Simulation summary

r2SCAN predicts that a Zn atom (bonded to 4 O; 3.43 Å from the defect) at an O vacancy holding two H (charge +2; as one H on metal and a hydroxyl; the missing O was bonded to 2 In, 1 Ga and 1 Zn; nearest metals Ga at 1.9 Å, Zn at 2.4 Å, In at 2.7 Å, In at 3.0 Å and In at 3.7 Å) in amorphous oxide with a metal composition of In:Ga:Zn = 3:2:1 (remark: not checked against measurements; a learned potential made the glass; without the cell's charged background, about 0.2 eV higher per unit of positive charge; with the core hole its sign may differ) has an initial-state Zn 1s binding-energy shift (relative to its element's mean in the defect-free film) of 0.05 eV and an initial-state Zn 1s binding-energy shift (relative to the same atom without the defect) of -0.05 eV.

HSE06 gives Ca on Pb's site in PbZrO3 in Pbam (on the 4h site with 8 O neighbours at a mean 2.73 Å) (remark: a charge may not be stable) a lowest stable charge of -2 e.

r2SCAN+rVV10 gives the reaction SiH2Cl* → SiHCl* + H* (decomposition of an adsorbed fragment; the group's H moves to a surface Si atom that is three or more bonds from its site, and its Si atom bonds to a surface Si atom that is two bonds from its site) at the two atoms of one dimer (Si-SiH2Cl and Si-Cl) on otherwise clean Si(001)-2x1 strained in plane by −1.5% (2.29 nm² slab cell) a length of the new H-Si bond in the product of 1.49 Å and a length of the new Si-Si bond in the product of 2.42 Å.

r2SCAN gives a Ga dangling bond (backed by three N) with Si in place of the Ga near the interface of SiO2 on the polar faces of GaN (depth 0.7 Å in the GaN, Ga-polar (0001) face against SiO2, interface 1) (remark: one site in one model; the same calculation in HSE06 missed its lab check) a transition level above valence band of GaN (+2/+1) of 1.28 eV and a transition level above valence band of GaN (+1/0) of 2.35 eV.

r2SCAN+rVV10//rev-vdW-DF2 predicts that the reaction (Cp)* → CHCHCHCHCH* on Rh(111) precovered with 3.0 I per nm² (1.01 nm² cell) (remark: not checked against measurements; the slab's lower magnetic state isn't used) has a reaction energy (each species adsorbed separately) of 0.44 eV.

r2SCAN+rVV10 predicts that the reaction O-H* + Si2H6 → O-SiH2(SiH3)* + H2 on a-Si2N2O with NH2, OH and NH surface densities of 1.7, 3.4 and 3.4 nm⁻² (lateral cell area: 1.18 nm²) (remark: one patch of a glass that a learned potential made; the slab has a lower form) has a H-H distance at the transition state (a bond that the reaction forms) of 1.27 Å, a Si-O distance at the transition state (a bond that the reaction forms) of 1.79 Å, a O-H distance at the transition state (a bond that the reaction breaks) of 1.07 Å, a Si-H distance at the transition state (a bond that the reaction breaks) of 1.86 Å, a lower bound on the transition state's imaginary frequency of 845 cm-1 and a zero-point correction to the transition-state energy (relative to the separated reactants) of -0.07 eV.

r2SCAN+rVV10 gives nonstoichiometric wurtzite-type Zn0.67Mg0.33O in which 4.17% of the oxygen positions are left empty and uncompensated (zero pressure, one Zn32Mg16O46 SQS, single-domain state) (remark: not checked against measurements) an elastic constant C11 of 200 GPa, an elastic constant C12 of 114 GPa, an elastic constant C13 of 99 GPa, an elastic constant C33 of 178 GPa and an elastic constant C44 of 45 GPa.

r2SCAN gives the B(In)–H(i) complex in zinc-blende InP (lowest-energy structure taken separately for each charge) a relaxation volume (charge +1, Fermi level at the valence band top) of -15.8 Å³, a relaxation volume (charge +1, Fermi level at the conduction band bottom) of -2.2 Å³, a slope of the formation energy with tensile biaxial strain in the (001) plane (charge +1, Fermi level at the valence band top) of 61 meV/%, a slope of the formation energy with tensile strain under uniaxial stress along [110] (charge +1, Fermi level at the valence band top, minimum over orientations) of -4 meV/% and a slope of the formation energy with tensile strain under uniaxial stress along [110] (charge +1, Fermi level at the valence band top, maximum over orientations) of 65 meV/%.

HSE06-D3//r2SCAN+rVV10 predicts that trimethyl(pyrrolidino)silane adsorbed on hydroxylated monoclinic ZrO2(-111), with 4.5 bridging OH per nm² (molecular adsorbate, areal density 0.75 nm⁻²) (remark: not checked against measurements) has an adsorption energy (negative if bound) of -1.21 eV.

PBE0-D3(BJ)//ωB97X-D3(BJ) gives the reaction ZnCl2(C2H4)(g) + e⁻ → ZnCl2⁺(g) + C2H4(g) + 2e⁻ (remark: not checked against measurements) a thermochemical threshold energy at 0 K of 11.79 eV.

scalar-relativistic MP2 predicts that a pair of neutral He and Cu atoms in vacuum (lowest state found, classical two-body scattering using the repulsive portion of V(R), COM collision energy) (remark: not checked against measurements) has a momentum-transfer cross section (at 100 eV) of 1.16 Å², a momentum-transfer cross section (at 300 eV) of 0.561 Å², a momentum-transfer cross section (at 1000 eV) of 0.225 Å² and a momentum-transfer cross section (at 3000 eV) of 0.0811 Å².

PBEsol predicts that the band of the rock of NH2 bonded to Hf and Si (one mode per cell) at the reacting site after the step N-HfCl3* + NH3 → N-HfCl2(NH2)* + HCl (earlier: HfCl4 binds at N-H and loses Cl as HCl) on β-Si3N4(0001) with 6.0 NH2/nm² and 6.0 NH/nm² (lateral cell size 1.5 nm²) (remark: such values missed their lab check in r2SCAN+rVV10; the product may have lower forms; less sure, as it couples to atoms that were held) has a harmonic wavenumber of 815 cm-1.